First-principles data

cubic ordered In0.25Al0.75As (space group P-43m), Au-on-Al substitution (Au_Al), atomically ordered alloy
functional: DFT (r2SCAN)
remark: the spin is unsure; a lower state may be missing
no. of unpaired electrons for defect charge +1: 1
local magnetic moment on the Au atom in charge state +1, within its PAW sphere: 0.12 μ_B

zinc blende ZnS, Ti in an interstitial position (Ti_i)
functional: DFT (r2SCAN)
remark: the spin is unsure; a lower state may be missing; the guest may have taken a host atom's site
no. of unpaired electrons for defect charge 0: 2
local magnetic moment on the Ti atom in charge state 0, within its PAW sphere: 1.54 μ_B

cubic ordered In0.25Al0.75P (space group P-43m), Mg-on-Al substitution (Mg_Al), atomically ordered alloy
functional: DFT (r2SCAN)
no. of unpaired electrons for defect charge 0: 1
no. of unpaired electrons for defect charge -1: 0.0

orthorhombic C1 N4 Si2 (space group Aea2), Mn in an interstitial position (Mn_i)
functional: DFT (r2SCAN)
remark: a lower state may be missing
no. of unpaired electrons for defect charge +2: 5
no. of unpaired electrons for defect charge +1: 4
no. of unpaired electrons for defect charge 0: 3
no. of unpaired electrons for defect charge -1: 4
no. of unpaired electrons for defect charge -2: 3
local magnetic moment on the Mn atom in charge state +2, within its PAW sphere: 4.45 μ_B

ferroelectric LiNbO3 (space group R3c), Pd on Nb's site
functional: DFT (r2SCAN)
remark: the spin is unsure
no. of unpaired electrons for defect charge -4: 1
no. of unpaired electrons for defect charge -5: 0.0
local magnetic moment on the Pd atom in charge state +2, within its PAW sphere: 0.27 μ_B
local magnetic moment on the Pd atom in charge state +1, within its PAW sphere: 0.26 μ_B
local magnetic moment on the Pd atom in charge state -2, within its PAW sphere: 0.59 μ_B
local magnetic moment on the Pd atom in charge state -3, within its PAW sphere: 1.27 μ_B

ordered Hf0.5Zr0.5O2 (space group P2_1), Ca-on-Zr substitution (Ca_Zr), atomically ordered alloy
functional: DFT (r2SCAN)
no. of unpaired electrons for defect charge 0: 0.0
no. of unpaired electrons for defect charge -1: 1
no. of unpaired electrons for defect charge -2: 0.0

cubic ordered Mg0.25Zn0.75Se (space group P-43m), Ni-on-Mg substitution (Ni_Mg), atomically ordered alloy
functional: DFT (r2SCAN)
no. of unpaired electrons for defect charge +1: 3
no. of unpaired electrons for defect charge 0: 2
no. of unpaired electrons for defect charge -1: 1
local magnetic moment on the Ni atom in charge state +1, within its PAW sphere: 1.50 μ_B
local magnetic moment on the Ni atom in charge state 0, within its PAW sphere: 1.45 μ_B
local magnetic moment on the Ni atom in charge state -1, within its PAW sphere: 0.90 μ_B

tetragonal ordered In0.5Al0.5P (space group P-4m2), Ni-on-Al substitution (Ni_Al)
functional: DFT (r2SCAN)
no. of unpaired electrons for defect charge 0: 3
no. of unpaired electrons for defect charge -1: 2
no. of unpaired electrons for defect charge -2: 1
local magnetic moment on the Ni atom in charge state 0, within its PAW sphere: 1.28 μ_B
local magnetic moment on the Ni atom in charge state -1, within its PAW sphere: 1.22 μ_B
local magnetic moment on the Ni atom in charge state -2, within its PAW sphere: 0.70 μ_B

cubic ordered InAs0.25P0.75 (space group P-43m), Fe in an interstitial position (Fe_i), atomically ordered alloy
functional: r2SCAN+rVV10
remark: a lower state may be missing
no. of unpaired electrons for defect charge +2: 4
no. of unpaired electrons for defect charge +1: 3
local magnetic moment on the Fe atom in charge state +2, within its PAW sphere: 3.23 μ_B
local magnetic moment on the Fe atom in charge state +1, within its PAW sphere: 2.81 μ_B

wurtzite BeO (space group P6_3mc), W-on-Be substitution (W_Be)
functional: DFT (r2SCAN)
remark: the spin is unsure
no. of unpaired electrons for defect charge -3: 1
local magnetic moment on the W atom in charge state +3, within its PAW sphere: 0.82 μ_B
local magnetic moment on the W atom in charge state +2, within its PAW sphere: 1.66 μ_B
local magnetic moment on the W atom in charge state -1, within its PAW sphere: 0.74 μ_B
local magnetic moment on the W atom in charge state -3, within its PAW sphere: 0.58 μ_B

YAG (Y3Al5O12), Ca-on-Y substitution (Ca_Y)
functional: DFT (r2SCAN)
no. of unpaired electrons for defect charge 0: 1
no. of unpaired electrons for defect charge -1: 0.0

MgAl2O4 spinel (space group Fd-3m), Re-on-Al substitution (Re_Al)
functional: DFT (r2SCAN)
remark: the spin is unsure
no. of unpaired electrons for defect charge +4: 0.0
no. of unpaired electrons for defect charge +3: 1
no. of unpaired electrons for defect charge +2: 2
no. of unpaired electrons for defect charge +1: 3
no. of unpaired electrons for defect charge 0: 2
no. of unpaired electrons for defect charge -1: 1

cubic ordered Mg0.75Cd0.25Te (space group P-43m), Ga-on-Mg substitution (Ga_Mg), atomically ordered alloy
functional: r2SCAN+rVV10
no. of unpaired electrons for defect charge +1: 0.0
no. of unpaired electrons for defect charge 0: 1
no. of unpaired electrons for defect charge -1: 0.0

macedonite (PbTiO3), Pd-on-Pb substitution (Pd_Pb)
functional: DFT (r2SCAN)
remark: the spin is unsure
no. of unpaired electrons for defect charge +1: 1
no. of unpaired electrons for defect charge 0: 0.0
no. of unpaired electrons for defect charge -2: 0.0

Ga3AlP4 (space group P-43m), Sr on Ga's site, an ordered alloy
functional: DFT (r2SCAN)
remark: the spin is unsure
no. of unpaired electrons for defect charge +1: 2
no. of unpaired electrons for defect charge 0: 1
no. of unpaired electrons for defect charge -1: 0.0
local magnetic moment on the Sr atom in charge state +1, within its PAW sphere: 0.13 μ_B
local magnetic moment on the Sr atom in charge state 0, within its PAW sphere: 0.04 μ_B

cubic ordered AlSb0.75As0.25 (space group P-43m), Cd-on-Al substitution (Cd_Al), atomically ordered alloy
functional: r2SCAN+rVV10
no. of unpaired electrons for defect charge 0: 1
no. of unpaired electrons for defect charge -1: 0.0